When iodine-site sulfur in tetragonal Rb2MgCl2I2 in No. 139 (on 1 of 10 sublattice sites) is calculated with r2SCAN+D3(BJ), the total magnetization of the cell is 1 μ_B and the largest atomic spin magnetic moment is 0.660 μ_B.

When Ta substituting for Th in ThPbI5Br in Cc (1 in 4) is calculated with r²SCAN, the total magnetization of the cell is 1 μ_B and the largest atomic spin magnetic moment is 0.570 μ_B.

When chromium-site ruthenium in L12 CrPt3 (on 1 of 8 sublattice sites) is calculated with r²SCAN (remark: doubtful), the total magnetization of the cell is 25.55 μ_B.

When a neutral K vacancy in K3TeH in Pm-3m (40-atom cell) is calculated with SCAN+rVV10, the total magnetization of the cell is 0.999 μ_B and the largest atomic spin magnetic moment is 0.059 μ_B.

We ran PBEsol+U on copper-site silver (5-fold site) in alpha-copper(II) orthovanadate in No. 2 (on 1 of 6 sublattice sites) and found that its total magnetization of the cell is 4 μ_B and its largest atomic spin magnetic moment is 0.681 μ_B.

When polonium-site bismuth in trigonal La2S2Po in No. 164 (16.7% Bi-doped) is calculated with LDA (remark: doubtful: the moment doesn't fit the electron count, so bands are partly filled on this k-mesh), the total magnetization of the cell is 0.534 μ_B and the largest atomic spin magnetic moment is 0.294 μ_B.

When calcium-site titanium in PbCl2-type calcium difluoride (on 1 of 8 sublattice sites) is calculated with LDA+U, the total magnetization of the cell is 2 μ_B and the largest atomic spin magnetic moment is 1.765 μ_B.

When vanadium-site zinc in scheelite scandium orthovanadate (on 1 of 4 sublattice sites) is calculated with GGA-PBEsol, the total magnetization of the cell is 3 μ_B and the largest atomic spin magnetic moment is 0.464 μ_B.

When indium-site silicon (next to 3 P and 1 Sb) in trigonal In2Al4P3Sb3 in No. 156 (on 1 of 8 sublattice sites) is calculated with SOGGA11 (remark: doubtful), the total magnetization of the cell is 0.300 μ_B and the largest atomic spin magnetic moment is 0.022 μ_B.

We ran PBEsol+SOC on magnesium-site palladium in pyrite-type magnesium dioxide (on 1 of 16 sublattice sites) and found that its total magnetization of the cell is 1.993 μ_B, its largest atomic spin magnetic moment is 1.177 μ_B and its max. abs. orbital moment on a single atom is 0.156 μ_B.

We ran r2SCAN+rVV10 on P substituting for O in Ba3NiN2O in P4/mmm (1 in 4) and found that its total magnetization of the cell is 7 μ_B and its largest atomic spin magnetic moment is 0.989 μ_B.

We ran SCAN on Cr substituting for Sn in ilmenite CdSnO3 in R-3 (1 in 8) and found that its total magnetization of the cell is 2 μ_B and its largest atomic spin magnetic moment is 2.134 μ_B.

We ran r²SCAN on a neutral silicon antisite on the aluminum site (8-fold site) in tetragonal Fe5Al4Si in No. 123 (supercell of 40 atoms) (remark: doubtful) and found that its total magnetization of the cell is 10.02 μ_B.

We ran HSE12s on aluminum-site silver in tetragonal nickel(II) aluminate (NiAl2O4) in No. 141 (on 1 of 8 sublattice sites) and found that its total magnetization of the cell is 10 μ_B and its largest atomic spin magnetic moment is 1.780 μ_B.

We ran r2SCAN+rVV10 on a neutral copper vacancy defect in rhombohedral FeCuBi2O6 in No. 146 (supercell of 40 atoms) (remark: not the ground state; doubtful) and found that its total magnetization of the cell is 11 μ_B and its largest atomic spin magnetic moment is 3.655 μ_B.

When a neutral germanium vacancy defect in rhombohedral calcium metagermanate (CaGeO3) in No. 148 (supercell of 40 atoms) is calculated with PBEsol+SOC (remark: doubtful: the moment doesn't fit the electron count, so bands are partly filled on this k-mesh), the total magnetization of the cell is 2.675 μ_B, the largest atomic spin magnetic moment is 0.497 μ_B and the max. abs. orbital moment on a single atom is 0.004 μ_B.

We ran r2SCAN+rVV10 on manganese-site copper (next to 3 Br and 3 Cl) in monoclinic ordered MnClBr0.5I0.5 in No. 8 (on 1 of 8 sublattice sites) (remark: doubtful: the moment doesn't fit the electron count, so bands are partly filled on this k-mesh) and found that its total magnetization of the cell is 4.227 μ_B and its largest atomic spin magnetic moment is 4.572 μ_B.

When calcium-site cobalt in orthorhombic calcium titanium trioxide in No. 62 (on 1 of 8 sublattice sites) is calculated with PBEsol+SOC, the total magnetization of the cell is 2.997 μ_B, the largest atomic spin magnetic moment is 2.456 μ_B and the max. abs. orbital moment on a single atom is 0.174 μ_B.

We ran LDA on tin-site arsenic in kesterite-type copper zinc tin selenide (on 1 of 5 sublattice sites) (remark: doubtful) and found that its total magnetization of the cell is 0.000 μ_B and its largest atomic spin magnetic moment is 0.000 μ_B.

We ran r2SCAN+rVV10 on osmium-site rhenium in monoclinic Y4OsBr4 in No. 15 (on 1 of 4 sublattice sites) (remark: doubtful) and found that its total magnetization of the cell is 0.334 μ_B and its largest atomic spin magnetic moment is 0.015 μ_B.

We ran GGA-PBEsol on a neutral strontium vacancy defect (site 2 of 2) in trigonal Sr3Ti2SnO9 in No. 164 (supercell of 30 atoms) (remark: doubtful: the moment doesn't fit the electron count, so bands are partly filled on this k-mesh) and found that its total magnetization of the cell is 0.762 μ_B and its largest atomic spin magnetic moment is 0.121 μ_B.

When a neutral cadmium vacancy defect (site 2 of 4) in monoclinic MgCd2S3 in No. 8 (supercell of 36 atoms) is calculated with LAK, the total magnetization of the cell is 2 μ_B and the largest atomic spin magnetic moment is 0.256 μ_B.

When Tl substituting for Cd (site 5 of 5) in Cd5Zn5S8Te2 in P1 (1 in 10) is calculated with r2SCAN+D3(BJ) (remark: doubtful), the total magnetization of the cell is 0.333 μ_B and the largest atomic spin magnetic moment is 0.068 μ_B.

We ran TASK on As substituting for S (next to 2 Au) in LaAuS2 in Pc (1 in 16) and found that its total magnetization of the cell is 0.999 μ_B.

When a neutral germanium vacancy defect in orthorhombic magnesium orthogermanate (Mg2GeO4) in No. 70 (supercell of 28 atoms) is calculated with vdW-DF-cx, the total magnetization of the cell is 4 μ_B and the largest atomic spin magnetic moment is 0.901 μ_B.

When strontium-site cerium (6-fold site) in palmierite-type strontium orthovanadate (on 1 of 6 sublattice sites) is calculated with vdW-DF2, the total magnetization of the cell is 1.999 μ_B and the largest atomic spin magnetic moment is 1.060 μ_B.

We ran r2SCAN+D3(BJ) on a neutral S-on-Cl antisite in AlSCl in P21/m (48-atom cell) and found that its total magnetization of the cell is 1 μ_B and its largest atomic spin magnetic moment is 0.555 μ_B.

We ran MS0 on a substitutional beryllium dopant (6-fold site) in α-elemental boron in No. 166 (2.08% Be-doped) and found that its total magnetization of the cell is 0.999 μ_B and its largest atomic spin magnetic moment is 0.289 μ_B.

When a neutral silicon vacancy defect (site 7 of 10) in monoclinic SnSi10C in No. 6 (supercell of 48 atoms) is calculated with HSE (remark: doubtful: the moment doesn't fit the electron count, so bands are partly filled on this k-mesh), the total magnetization of the cell is 0.500 μ_B and the largest atomic spin magnetic moment is 0.099 μ_B.

We ran HLE17 on W substituting for Ta in Ba3Ta2O8 in R-3m (1 in 4) and found that its total magnetization of the cell is 1.021 μ_B and its largest atomic spin magnetic moment is 0.762 μ_B.

We ran OFR2 on iron-site osmium in trigonal SrRuFeO6 in No. 149 (on 1 of 6 sublattice sites) (remark: doubtful: the moment doesn't fit the electron count, so bands are partly filled on this k-mesh) and found that its total magnetization of the cell is 17.74 μ_B and its largest atomic spin magnetic moment is 1.973 μ_B.

When zinc-site copper in tetragonal ordered Mg0.2Cd0.4Zn0.4O in No. 119 (on 1 of 10 sublattice sites) is calculated with r²SCAN, the total magnetization of the cell is 1 μ_B and the largest atomic spin magnetic moment is 0.665 μ_B.